Computed values

rev-vdW-DF2 predicts that CH2C(C)C(C)CH2 adsorbed on the Ru(0001) surface precovered with 11.8 × 10^14 O atoms/cm² (slab area 1.02 × 10⁻¹⁴ cm² per cell) (remark: this method missed its lab check on clean surfaces) has a reaction energy of formation from gaseous CH4 and gaseous H2 of 7.74 eV and an adsorption energy penalty vs. the clean surface (positive = weaker binding) of 2.45 eV.